Co2Ni3 (I4/mmm), (110) facet, t_film = 6.9 Å | HSE06 hybrid DFT | theoretical band gap 0.00 eV
V8Cr (I4/mmm), (100) facet, t_film = 4.4 Å | r2SCAN meta-GGA | density of states within about 0.2 eV of the Fermi level 0.878 states/eV per atom
W2Mo2S7Te (Pm), Fe substituting for Mo (next to 5 S and 1 Te), 1 in 4 | DD-RSH-CAM (remark: doubtful: the moment doesn't fit the electron count, so bands are partly filled on this k-mesh) | net spin moment of the cell 2.5 μB | largest spin moment on one atom 3.817 μB
In2Ga2PAs3 (Fmm2) | RS-DDH | theoretical widest gap near the Fermi level 0.634 eV | theoretical gap between filled and empty levels 0.634 eV
Ca2Au2Zn (P4/mbm), (100) facet, t_film = 7.3 Å | r2SCAN meta-GGA | work function 2.75 eV
ScPtAgZn, (110) film, thickness of about 9 Å, with substitution of the outermost Ag by Cd | HSE06 hybrid DFT (remark: doubtful) | density of states within about 0.2 eV of the Fermi level 0.469 states/eV per atom
Mg9GaSn2 (P4/mmm), point defect In_Sn, 1-in-8 replacement | r²SCAN+D3(BJ)-ATM | substitution energy 0.23 eV
Ba4SeTe3 (Pmmm), Sb substituting for Te (site 2 of 2), 1 in 12 | DFT (PBEsol) | net spin moment of the cell 1 μB | largest spin moment on one atom 0.466 μB
Cs2AgIrCl6 (Fm-3m) | mBEEF | mean electron mass 0.41 m_e
sphalerite ZnTe | HSE06 hybrid DFT | theoretical widest gap near the Fermi level 2.227 eV | theoretical gap between filled and empty levels 2.227 eV; vs measured: band gap = 2.3 eV (300 K)
La2FePdO6 (R-3), (11-20) facet, t_film = 5.6 Å | r²SCAN+rVV10 (remark: not the ground state) | largest spin moment on one atom 3.042 μB
BaSi4O9 (P-6c2), B substituting for Si (6-fold site), 1 in 8 | GAM (remark: doubtful: it includes the strain energy of another functional's geometry) | substitution energy 4.85 eV